At the r2SCAN-D4//ωB97X-D3(BJ) level, the gas-phase dissociative electron attachment e⁻ + Ru(EtCp)Me(CO) → RuMe(CO) + EtCp⁻ (remark: not checked against measurements) shows a 0 K thermochemical threshold energy of 2.07 eV.

According to B2GP-PLYP-D3(BJ)//ωB97X-D3(BJ), the gas-phase dissociative ionization e⁻ + Me2NNH2 → NMe2⁺ + NH2 + 2 e⁻ (parent molecule: 1,1-dimethylhydrazine) (remark: this method's mean absolute error is over its lab check's limit; a ground state's spin is unsure; the ion is taken intact, though it has a lower isomer) has a 0 K thermochemical threshold energy of 11.30 eV.

At the ωB97M-V//ωB97X-D3(BJ) level, the gas-phase dissociative ionization e⁻ + BrF4 → BrF3 + F⁺ + 2 e⁻ (remark: not checked against measurements) shows a 0 K thermochemical threshold energy of 18.50 eV.

At the r2SCAN-D4//ωB97X-D3(BJ) level, the gas-phase dissociative electron attachment e⁻ + WO2I2 → WO2I + I⁻ (remark: not checked against measurements) shows a 0 K thermochemical threshold energy of 0.33 eV.

According to ωB97M-V//ωB97X-D3(BJ), the gas-phase ion-pair formation e⁻ + MoCl2(PMe3) → MoCl2⁻ + PMe3⁺ + e⁻ (remark: not checked against measurements) has a 0 K thermochemical threshold energy of 7.22 eV.

According to B2GP-PLYP-D3(BJ)//ωB97X-D3(BJ), the dissociative (e,2e) ionization of gas-phase BH2(OH2) to H2O⁺ and neutral BH2 (remark: not checked against measurements; the neutral has a lower form) has a 0 K thermochemical threshold energy of 12.98 eV.

At the B2GP-PLYP-D3(BJ)//ωB97X-D3(BJ) level, the gas-phase dissociative electron attachment e⁻ + Zr(tBu)Cl3 → ZrCl3 + tBu⁻ (remark: not checked against measurements) shows a 0 K thermochemical threshold energy of 2.89 eV.

At the CCSD(T)//ωB97X-D3(BJ) level, the gas-phase dissociative electron attachment e⁻ + Rh(OAc) → Rh + OAc⁻ (remark: not checked against measurements; a ground state's spin is unsure; an atom's spin-orbit lowering may be too small) shows a 0 K thermochemical threshold energy of 0.41 eV.

According to CCSD(T)//ωB97X-D3(BJ), the gas-phase dissociative ionization e⁻ + InHMe → InMe⁺ + H + 2 e⁻ (remark: not checked against measurements) has a 0 K thermochemical threshold energy of 8.74 eV.

According to ωB97M-V//ωB97X-D3(BJ), the gas-phase dissociative ionization e⁻ + SnMe3(Me-amd) → SnMe2(Me-amd)⁺ + CH3 + 2 e⁻ (Me-amd: N,N'-dimethylacetamidinato) (remark: not checked against measurements) has a 0 K thermochemical threshold energy of 7.68 eV.

According to r2SCAN-D4//ωB97X-D3(BJ), the gas-phase dissociative electron attachment e⁻ + Mo(CO)(PMe3) → Mo(PMe3)⁻ + CO (remark: not checked against measurements) has a 0 K thermochemical threshold energy of 1.82 eV.

At the PBE0-D3(BJ)//ωB97X-D3(BJ) level, the gas-phase ion-pair formation e⁻ + CuH(hfac) → CuH⁺ + hfac⁻ + e⁻ (hfac: hexafluoroacetylacetonato) (remark: not checked against measurements) shows a 0 K thermochemical threshold energy of 8.22 eV.